Computed values

Within r²SCAN, Sc2Au2Zn3 (C2/m) (+2.4% biaxial strain in the (100) plane) is found to have a maximum distance from Zn to its first-shell neighbors of 2.744 Å and a strain along the (100) plane normal of -2.769 %.

C2H6Zn (No. 14) (at 2 GPa) was studied in HSE06+D3, where its maximum distance from Zn to its first-shell neighbors equals 1.932 Å and its volumetric change equals -15.12 %.

ZnAu2SiSe4 (No. 31) (-2% uniaxial strain along [001]) was studied in r²SCAN, where its maximum distance from Zn to its first-shell neighbors equals 2.919 Å.

Within r²SCAN, Zn5Ag (No. 65) (-0.75% uniaxial strain along [010]) is found to have a maximum distance from Zn to its first-shell neighbors of 2.795 Å and a ⟨ε⊥⟩ of 0.223 %.

Within r²SCAN, CdZn3Pt4Hf4 (No. 2) (+2.4% biaxial strain in the (010) plane) is found to have a maximum distance from Zn to its first-shell neighbors of 3.360 Å and a strain along the (010) plane normal of -1.898 %.

Within r²SCAN, Zn3Cu4 (No. 71) (at 7.5 GPa) is found to have a maximum distance from Zn to its first-shell neighbors of 2.640 Å and a volumetric change of -4.739 %.

Zn4HgS3Se2 (No. 44) was studied in HSE, where its maximum distance from Zn to its first-shell neighbors equals 2.457 Å.

Cd3Zn3SeTe5 (P2/m) (at 4.5 GPa) was studied in r²SCAN, where its maximum distance from Zn to its first-shell neighbors equals 2.972 Å and its volumetric change equals -7.317 %.

Within r²SCAN, ZnGaSnBi3 (Imm2) is found to have a maximum distance from Zn to its first-shell neighbors of 2.718 Å.

Within r²SCAN, Zn6RuFe (No. 63) is found to have a maximum distance from Zn to its first-shell neighbors of 2.764 Å.

Within HSE, Cu2ZnSnS4 (Pmn21) (at 8 GPa) is found to have a maximum distance from Zn to its first-shell neighbors of 2.292 Å and a volumetric change of -8.778 %.

Cd2Zn2Se3Te (C2) (+0.5% biaxial strain in the (001) plane) was studied in HSE, where its maximum distance from Zn to its first-shell neighbors equals 2.643 Å and its strain along the (001) plane normal equals -0.524 %.

Within r²SCAN, ZnMn3Ca4 (No. 25) is found to have a maximum distance from Zn to its first-shell neighbors of 2.666 Å.

Within r²SCAN, Ba5ZnCd5 (Amm2) is found to have a maximum distance from Zn to its first-shell neighbors of 2.840 Å.

Within r²SCAN, ZnMg3CsPAs2 (No. 25) (-1% biaxial strain in the (010) plane) is found to have a maximum distance from Zn to its first-shell neighbors of 3.174 Å and a strain along the (010) plane normal of 0.364 %.

wurtzite-stannite copper zinc silicon selenide (-1% biaxial strain in the (010) plane) was studied in HSE, where its maximum distance from Zn to its first-shell neighbors equals 2.495 Å and its strain along the (010) plane normal equals 0.919 %.

Within r²SCAN, Sn3Zn6In2Sr4Ge5 (No. 42) (+1.5% biaxial strain in the (001) plane) is found to have a maximum distance from Zn to its first-shell neighbors of 2.871 Å and a strain along the (001) plane normal of -0.820 %.

Within HSE, ZnWO4 (P2/c) (at 10 GPa) is found to have a maximum distance from Zn to its first-shell neighbors of 2.150 Å and a volumetric change of -5.419 %.

ordered Mg0.2Zn0.8O (No. 71) (+1% biaxial strain in the (001) plane) was studied in r²SCAN, where its maximum distance from Zn to its first-shell neighbors equals 2.152 Å and its strain along the (001) plane normal equals -0.756 %.

Zn2La (No. 74) (+0.75% biaxial strain in the (010) plane) was studied in GGA-PBEsol, where its maximum distance from Zn to its first-shell neighbors equals 2.753 Å and its strain along the (010) plane normal equals -0.665 %.

Cu3ZnAl2 (Imma) (-2.4% biaxial strain in the (001) plane) was studied in r²SCAN, where its maximum distance from Zn to its first-shell neighbors equals 2.570 Å and its strain along the (001) plane normal equals 1.568 %.

ZnSnMg2O4 (No. 10) (at 8 GPa) was studied in HSE, where its maximum distance from Zn to its first-shell neighbors equals 2.134 Å and its volumetric change equals -5.575 %.

Within r²SCAN, ZnCuRuMg (No. 47) (+3.6% biaxial strain in the (001) plane) is found to have a maximum distance from Zn to its first-shell neighbors of 2.850 Å and a strain along the (001) plane normal of -3.195 %.

Zn4FeMn (No. 71) was studied in GGA-PBEsol, where its maximum distance from Zn to its first-shell neighbors equals 2.733 Å.

Al8Au2PdZnY4 (No. 8) (-3% uniaxial strain along [001]) was studied in r²SCAN, where its maximum distance from Zn to its first-shell neighbors equals 3.065 Å and its ⟨ε⊥⟩ equals 0.767 %.

Within HSE, Zn3MgSTe3 (No. 38) (-2% uniaxial strain along [100]) is found to have a maximum distance from Zn to its first-shell neighbors of 2.705 Å and a ⟨ε⊥⟩ of 0.562 %.

Within r²SCAN, ordered Zn4Al0.5Ga0.5 (No. 12) (-0.5% biaxial strain in the (001) plane) is found to have a maximum distance from Zn to its first-shell neighbors of 2.839 Å and a strain along the (001) plane normal of 0.435 %.

Sr3Au6Zn3AlGa2 (F222) (-0.5% biaxial strain in the (010) plane) was studied in r²SCAN, where its maximum distance from Zn to its first-shell neighbors equals 2.613 Å.

ordered Mg0.5Zn0.5Te (No. 31) (+1% uniaxial strain along [100]) was studied in HSE, where its maximum distance from Zn to its first-shell neighbors equals 2.694 Å and its ⟨ε⊥⟩ equals -0.294 %.

Within r²SCAN, LaZnSi2 (P21/m) (-0.75% uniaxial strain along [100]) is found to have a maximum distance from Zn to its first-shell neighbors of 2.524 Å and a ⟨ε⊥⟩ of 0.224 %.

Within r²SCAN, ZnCdSn4O6 (Pm) (at 2.5 GPa) is found to have a maximum distance from Zn to its first-shell neighbors of 2.068 Å and a volumetric change of -7.651 %.

Cu4ZnHgGe2S2Se6 (Cm) (+3% biaxial strain in the (001) plane) was studied in r²SCAN, where its maximum distance from Zn to its first-shell neighbors equals 2.552 Å and its strain along the (001) plane normal equals -2.268 %.